Within PBE+D3(BJ), TiSnS3Se (P3m1) (-1.5% biaxial strain in the (0001) plane) is found to have a unit-cell parameter a of 3.501 angstrom, a unit-cell parameter c of 11.65 angstrom, a volumetric mass density of 4.591 g/cm^3, a mean nearest-neighbour (NN) spacing of 2.503 angstrom, a shortest Se nearest-neighbour distance of 2.578 angstrom and a longest Se bond length in the first coordination shell of 2.578 angstrom.

GeRuV6 (Pm-3) was studied in AM05, where its V/N equals 13.0 Å^3/atom.